First-principles data

Li2VMoO4 (C2/m), (010) surface, 5.5 Å film | GGA-PBEsol | surface formation energy 1.44 J m-2
TiS (P63/mmc), (10-10) surface, 11.3 Å film | PET-OMAD-S (machine-learned potential) | surface formation energy 1.08 J m-2
α-PbF2 (Pnma), (010) surface, 3.9 Å film | PET-MAD-S 1.6 (machine-learned potential) | surface formation energy 0.27 J m-2
(0 1 0)-oriented monoclinic RbCs surface (P21/m), 21.0 Å thin film | GGA-PBE (remark: doubtful: it includes the strain energy of another functional's geometry) | surface formation energy 0.07 J m-2
(11-20)-oriented rhombohedral aluminum carbide surface (R-3m), 5.0 Å thin film | WC (remark: doubtful: it includes the strain energy of another functional's geometry) | surface formation energy 2.23 J m-2
(1 1 0)-oriented Heusler Co2MnSi surface, 7.8 Å thin film | GGA-PBE (remark: doubtful: it includes the strain energy of another functional's geometry) | surface formation energy 2.11 J m-2
(1 1 0)-oriented rutile germania surface, 12.5 Å thin film | r²SCAN | surface formation energy 1.15 J m-2
Mo5As4 (I4/m), (110) surface, 13.5 Å film | PET-OMat-S (machine-learned potential) | surface formation energy 0.83 J m-2
(1 0 0)-oriented tetragonal hafnia surface, 10.8 Å thin film | MACE-MPA-0 (machine-learned potential) | surface formation energy 1.01 J m-2
(1 1 0)-oriented orthorhombic CuCoRu2 surface (Pmmm), 6.3 Å thin film | SevenNet-l3i5 (machine-learned potential) | surface formation energy 1.92 J m-2
(10-10)-oriented trigonal Sn2CuAu surface (P-3m1), 7.3 Å thin film | GGA-PBEsol | surface formation energy 0.86 J m-2
(0 0 1)-oriented FeSi-type RuGe surface, 7.2 Å thin film | GGA-PBE (remark: doubtful: it includes the strain energy of another functional's geometry) | surface formation energy 1.60 J m-2
PtNiSi2 (Pmc21), (010) surface, 17.6 Å film | r²SCAN (remark: doubtful: it includes the strain energy of another functional's geometry) | surface formation energy 2.20 J m-2
(11-20)-oriented rhombohedral Cd2AsCl surface (R3m), 8.8 Å thin film | GGA-PBEsol | surface formation energy 0.15 J m-2
(11-20)-oriented WZ aluminum arsenide surface, 10.1 Å thin film | r²SCAN (remark: doubtful: it includes the strain energy of another functional's geometry) | surface formation energy 0.78 J m-2
(1 1 1)-oriented cubic Ag3Ni surface (Pm-3m), 9.2 Å thin film | GGA-PBEsol (remark: doubtful: it includes the strain energy of another functional's geometry) | surface formation energy 1.17 J m-2
GaAlN2 (P-4m2), (100) surface, 11.0 Å film | SevenNet-0 (machine-learned potential) | surface formation energy 1.92 J m-2
δ′-NbN (P63/mmc), (10-10) surface, 5.1 Å film | GGA-PBE (remark: doubtful: it includes the strain energy of another functional's geometry) | surface formation energy 2.06 J m-2
(1 0 0)-oriented tetragonal ZnCd2S2Se surface (I-4m2), 8.1 Å thin film | vdW-DF-cx (remark: doubtful: it includes the strain energy of another functional's geometry) | surface formation energy 0.52 J m-2
Li2AuGa (F-43m), (110) surface, 10.9 Å film | LDA (remark: doubtful: it includes the strain energy of another functional's geometry) | surface formation energy 1.15 J m-2
(1 1 0)-oriented NaCl-type sodium bromide surface, 12.6 Å thin film | r²SCAN (remark: doubtful: it includes the strain energy of another functional's geometry) | surface formation energy 0.32 J m-2; vs experimental value: NaBr (Fm-3m): surface energy = 0.178 J/m² ((001) face, extrapolated to 0 K, cleavage or contact angle)
(11-20)-oriented rhombohedral KCsBr2 surface (R-3m), 5.0 Å thin film | PET-OMat-S (machine-learned potential) | surface formation energy 0.14 J m-2
(0 0 1)-oriented rock-salt lanthanum arsenide surface (Fm-3m), 9.3 Å thin film | GGA-PBEsol (remark: doubtful: it includes the strain energy of another functional's geometry) | surface formation energy 0.66 J m-2
(1 1 0)-oriented half-Heusler MnNiSb surface, 10.4 Å thin film | GGA-PBE | surface formation energy 1.20 J m-2
W3Mo2 (Fmmm), (010) surface, 6.8 Å film | EAM (force field) | surface formation energy 2.41 J m-2
(0 0 1)-oriented tetragonal Zr2N surface (P42/mnm), 8.2 Å thin film | GGA-PBEsol | surface formation energy 2.46 J m-2
(11-20)-oriented rhombohedral AlScMgO4 surface (R3m), 4.9 Å thin film | MACE-MPA-0+D3(BJ) (machine-learned potential) | surface formation energy 1.62 J m-2
(11-20)-oriented rhombohedral In2CS surface (R3m), 5.7 Å thin film | LDA (remark: doubtful: it includes the strain energy of another functional's geometry) | surface formation energy 1.11 J m-2
(1 1 0)-oriented orthorhombic CaBaSi4 surface (C2221), 13.0 Å thin film | PET-MAD-S 1.6 (machine-learned potential) | surface formation energy 0.61 J m-2
(1 0 0)-oriented orthorhombic NiPtGe2 surface (Pmn21), 7.1 Å thin film | GGA-PBEsol (remark: doubtful: it includes the strain energy of another functional's geometry) | surface formation energy 1.53 J m-2
(11-20)-oriented rhombohedral Zn2SSe surface (R3m), 5.8 Å thin film | PET-OMat-S (machine-learned potential) | surface formation energy 0.37 J m-2
(10-10)-oriented hexagonal GaInO3 surface, 8.6 Å thin film | SevenNet-l3i5 (machine-learned potential) | surface formation energy 0.86 J m-2